Within optB88-vdW, TiNbAlC [P-6m2] (biaxial ε$_∥$ = +0.5%, (0001) plane) is found to have a DOS within ~0.2 eV of E$_F$ of 0.356 states/eV per atom, a strain energy per atom of 0.721 meV atom⁻¹ and an average in-plane normal stress (+ tensile, − compressive) of 1.610 GPa.
Sr$_2$HfSnO$_6$ [I4/m] (under uniaxial strain of +2% in the [110] direction) was studied in HSE06@PBE, where its calculated E$_{gap}$ equals 6.18 eV.
Within DFT-PBEsol, HfZr2Nb2C2N3 [Imm2] is found to have a longest C bond length in the first coordination shell of 2.309 angstrom.
AuVO$_2$ [R-3m] was studied in rVV10, where its DOS within ~0.2 eV of E$_F$ equals 0.421 states/eV per atom, its mean magnitude of the group velocity on the Fermi surface equals 3.005 10⁵ m/s, its spin polarisation near the Fermi level equals 72.70 % and its largest atomic spin magnetic moment equals 0.766 μ_B.
NiAuSn8 [C222] (+4.5% uniaxial strain along [001], other dimensions held) was studied in PET-OMAD-S (machine-learned potential), where its strain energy per atom equals 13.37 meV atom⁻¹ and its tension-positive uniaxial stress equals 3.839 GPa.
WSeTe [P3m1] (biaxial ε$_∥$ = -3.6%, (0001) plane) was studied in HSE06@PBE, where its calculated E$_{gap}$ equals 0.72 eV.
MnPd [P-6m2] was studied in TPSS (remark: not the ground state), where its net spin moment equals 2.19 μ_B/atom.
Within DFT-PBEsol, HgSb$_3$ [Pm-3m] is found to have a DOS within ~0.2 eV of E$_F$ of 0.674 states/eV per atom.
BP [R-3m] was studied in PBE0@PBE, where its calculated E$_{gap}$ equals 2.06 eV. When BP (F-43m) is measured, the band gap is 2.0 eV (298 K).
Within DFT (r2SCAN), Pb$_2$ZrNbO$_6$ [P4/mmm] (at a pressure of 8 GPa) is found to have a volume of 13.4 A^3/atom.
Within PET-OMAD-S (machine-learned potential), AlGa$_5$P$_6$ [Cm] (biaxial ε$_∥$ = +1%, (100) plane) is found to have a strain energy per atom of 2.198 meV atom⁻¹ and an average in-plane normal stress (+ tensile, − compressive) of 1.714 GPa.
Within DFT-PBE, LiLaRu$_2$O$_6$ [P4/mmm] (at a pressure of 20 GPa) (remark: doubtful) is found to have a spin polarisation near the Fermi level of 5.56 % and a largest atomic spin magnetic moment of 0.222 μ_B.